Calculated properties

Compound, Symmetry, Functional, Elastic tensor component C11 [GPa], Elastic tensor component C12 [GPa], Elastic tensor component C13 [GPa], Elastic tensor component C33 [GPa], Elastic tensor component C44 [GPa], Elastic tensor component C66 [GPa]
Zr2NiPtCu2In2, P-4m2, r²SCAN, 230, 78.4, 133, 183, 78.5, 27.5